1. pristine bixbyite-type Y2O3(111), surface Y atom (bonded to 5 O, and to O of the adsorbate; 0.8 Å below the adsorbate-free surface's top heavy atom) beside reacted hexafluoroacetylacetone (enol) (split into C5HF6O2 (on Y) and H (on O)), adsorbed at an areal density of 0.52/nm²: HSE06 ΔSCF on r2SCAN+rVV10 geometries (remark: its lab check passed, but had no case like this; other products may be lower; less sure for a transition metal in a compound) Y 3d5/2 CLS relative to the substrate component 0.50 eV